DFT results

Calculations on B for Si in plane 5 (site 1, with 4 Si as neighbours) at a contact of amorphous Ti0.50Si0.50 on Si, sample 23 with HSE06+SOC yield a segregation energy from the bulk of -0.55 eV and a shift of the electron barrier of 1.02 eV.
Calculations on oxygen on -3%-strained Re_ML/W(110) with BEEF-vdW (VASP, free layers: 3, k points: 12, layers: 6) yield a O adsorption energy at 1/4 ML of -3.12 eV and a O adsorption energy from 1/4 to 1/2 ML of -2.93 eV.
With DFT-r2SCAN, we obtain for the sulfur dopant replacing silicon at film site 11, next to 7 Ti and 2 Si atoms, in sample 7 of an amorphous Ti₀.₅₀Si₀.₅₀ contact to silicon a volume added by the dopant of 2.91 Å³, an energy left once the dopant is taken out of 0.00011 eV and a volume change left once the dopant is taken out, in size of 0.084 Å³.
With HSE06+SOC, we obtain for substitutional As on Si site 2 (2 Ti and 2 Si neighbors) in layer 1 of the a-Ti₀.₅₀Si₀.₅₀/Si interface (sample 10) a segregation energy from the bulk of -1.16 eV and a shift of the electron barrier of -0.07 eV.